{"formula": "CuAlSeS", "sg": "Cc", "xc": "DFT-PBEsol", "longitudinal speed of sound in a polycrystal [km/s]": 5.417, "transverse speed of sound in a polycrystal [km/s]": 2.769, "elastic Debye temperature [K]": 342.7}
{"formula": "RuPdP", "sg": "F-43m", "xc": "PET-OMAD-S (machine-learned potential)", "longitudinal speed of sound in a polycrystal [km/s]": 5.893, "transverse speed of sound in a polycrystal [km/s]": 2.870, "elastic Debye temperature [K]": 397.6}
{"formula": "Ir4As4TeSe3", "sg": "R3", "xc": "DFT-PBEsol", "longitudinal speed of sound in a polycrystal [km/s]": 5.271, "transverse speed of sound in a polycrystal [km/s]": 3.045, "elastic Debye temperature [K]": 383.7}
{"formula": "Hf3TaCN3", "sg": "Pm-3m", "xc": "PET-OMAD-S (machine-learned potential)", "longitudinal speed of sound in a polycrystal [km/s]": 5.747, "transverse speed of sound in a polycrystal [km/s]": 3.260, "elastic Debye temperature [K]": 480.6}